crystal	space group	system	method	charge-state transition level (+1/+2) referenced to the VBM [eV]
Ba2TiO4	P2_1/c	native O interstitial	r2SCAN with HSE06 band edges	0.32